Calculated properties

- bare amorphous HfO2, ligand transfer O* + SiF4 → O-SiF3* + F*, which hands F to a top Hf atom (originally bonded to 5 O), 1.19 nm² cell: r2SCAN+rVV10 (remark: one patch of a glass that a learned potential made) r(F–Hf) for the newly formed bond, product 1.91 Å, r(Si–O) for the newly formed bond, product 1.60 Å